DFT results

Ba2YSc3O8 (P4/mmm); DFT-PBE; net spin moment: 0.00 μB per atom